DFT results

Compound  Space group  Method  Volume per atom [Å3/atom]
Hf$_6$ON$_2$  P$\bar{3}$1m, no. 162  r2SCAN  15.4